First-principles data

B2 RhY [Pm-3m]; B3LYP; spin moment of Rh: 0.00 μB
tetragonal Heusler SnFeRh2; AM05; spin moment of Rh: 0.36 μB; spin moment of Fe: 3.06 μB